Simulation summary

When S in an interstitial position (S_{i}) in tetragonal MgHgZn2Se4 (I-42m) is calculated with r²SCAN+rVV10, the binding energy of a single interstitial S atom is -1.07 eV, the partial atomic volume of a single added S atom is 18.5 Å^3 and the net spin moment change of the simulation cell after inserting one sulfur atom is 0.00 Bohr magnetons. We ran r²SCAN on S in an interstitial position (S_{i}) in orthorhombic NbW5 (Cmmm) (remark: sensitive to the k-mesh) and found that its binding energy of a single interstitial S atom is -4.13 eV. We ran r²SCAN on interstitial S in MgMo2O7 (P21/c) and found that its binding energy of a single interstitial S atom is -1.45 eV, its partial atomic volume of a single added S atom is 13.0 Å^3 and its net spin moment change of the simulation cell after inserting one sulfur atom is 0.00 Bohr magnetons. We ran r²SCAN on interstitial S in NiCu3 (Pm-3m) and found that its binding energy of a single interstitial S atom is -1.57 eV, its partial atomic volume of a single added S atom is 21.9 Å^3 and its net spin moment change of the simulation cell after inserting one sulfur atom is 0.00 Bohr magnetons. We ran r²SCAN on S in an interstitial position (S_{i}) in orthorhombic TiV3C (Pnma) (remark: in a cell of 40 atoms, with one C atom pushed out of its site) and found that its binding energy of a single interstitial S atom is 2.34 eV and its partial atomic volume of a single added S atom is 12.4 Å^3. We ran r²SCAN on S in an interstitial position (S_{i}) in tetragonal TiPt6Ga (P4/mmm) (remark: with the framework broken) and found that its binding energy of a single interstitial S atom is -2.74 eV. When S in an interstitial position (S_{i}) in monoclinic Pt5Ge (C2/m) is calculated with r²SCAN, the binding energy of a single interstitial S atom is -1.66 eV, the partial atomic volume of a single added S atom is 23.1 Å^3 and the net spin moment change of the simulation cell after inserting one sulfur atom is 0.00 Bohr magnetons. When interstitial S in ZrTa2C (Cmmm) is calculated with r²SCAN (remark: with one C atom pushed out of its site, with the framework broken), the binding energy of a single interstitial S atom is 0.62 eV.